Formula & Space group & Functional & Result \\
\hline
C8H10Br3NO8Pb & No. 2 & r2SCAN+rVV10 & mean Bader basin volume (N) 15.3 Å³; mean Bader basin volume (H) 2.2 Å³; mean Bader basin volume (Pb) 23.4 Å³; mean Bader basin volume (C) 7.9 Å³; mean Bader basin volume (O) 16.7 Å³; mean Bader basin volume (Br) 32.3 Å³ \\
V6O5F19 & No. 1 & r2SCAN+U+rVV10 & mean Bader basin volume (V) 6.4 Å³; mean Bader basin volume (O) 13.7 Å³; mean Bader basin volume (F) 13.8 Å³ \\
AgAu8Zn6 & R-3 & r²SCAN & mean Bader basin volume (Ag) 17.2 Å³; mean Bader basin volume (Au) 21.4 Å³; mean Bader basin volume (Zn) 11.8 Å³ \\
Mg2ZrRh & No. 139 & r²SCAN & mean Bader basin volume (Mg) 12.6 Å³; mean Bader basin volume (Zr) 23.9 Å³; mean Bader basin volume (Rh) 28.9 Å³ \\
Ti2AsTe6 & No. 12 & r2SCAN+rVV10 & mean Bader basin volume (Ti) 10.9 Å³; mean Bader basin volume (As) 19.4 Å³; mean Bader basin volume (Te) 36.2 Å³ \\
FrCl4 & P21/c & r2SCAN+rVV10 & mean Bader basin volume (Fr) 40.7 Å³; mean Bader basin volume (Cl) 30.0 Å³ \\
Na2EuMgSb2 & No. 26 & r2SCAN+rVV10 & mean Bader basin volume (Na) 11.1 Å³; mean Bader basin volume (Eu) 23.0 Å³; mean Bader basin volume (Mg) 8.1 Å³; mean Bader basin volume (Sb) 58.6 Å³ \\
CsCo2SbBr8 & No. 148 & r2SCAN+U+rVV10 & mean Bader basin volume (Cs) 39.1 Å³; mean Bader basin volume (Co) 14.1 Å³; mean Bader basin volume (Sb) 20.5 Å³; mean Bader basin volume (Br) 36.7 Å³ \\
Hf3ZrZnGa11 & No. 99 & r²SCAN & mean Bader basin volume (Hf) 14.8 Å³; mean Bader basin volume (Zr) 14.8 Å³; mean Bader basin volume (Zn) 15.3 Å³; mean Bader basin volume (Ga) 17.5 Å³ \\
ordered Hf0.5Zr0.5AgGe2 & No. 99 & r²SCAN & mean Bader basin volume (Hf) 14.6 Å³; mean Bader basin volume (Zr) 14.7 Å³; mean Bader basin volume (Ag) 17.2 Å³; mean Bader basin volume (Ge) 19.9 Å³ \\
YSc2Ag6 & No. 12 & r²SCAN & mean Bader basin volume (Y) 15.1 Å³; mean Bader basin volume (Sc) 11.9 Å³; mean Bader basin volume (Ag) 23.0 Å³ \\
TlPrTe2 & No. 166 & r2SCAN+rVV10 & mean Bader basin volume (Tl) 32.3 Å³; mean Bader basin volume (Pr) 22.4 Å³; mean Bader basin volume (Te) 45.4 Å³ \\
YPd3Cu8 & No. 156 & r²SCAN & mean Bader basin volume (Y) 13.3 Å³; mean Bader basin volume (Pd) 17.4 Å³; mean Bader basin volume (Cu) 12.1 Å³ \\
Ti6IrGa & No. 200 & r²SCAN & mean Bader basin volume (Ti) 12.7 Å³; mean Bader basin volume (Ir) 28.6 Å³; mean Bader basin volume (Ga) 22.8 Å³ \\
Ni3ZnB & No. 194 & r²SCAN & mean Bader basin volume (Ni) 11.2 Å³; mean Bader basin volume (Zn) 11.6 Å³; mean Bader basin volume (B) 6.3 Å³ \\
Mg3AgAu & C2/m & r²SCAN & mean Bader basin volume (Mg) 7.4 Å³; mean Bader basin volume (Ag) 33.2 Å³; mean Bader basin volume (Au) 37.5 Å³ \\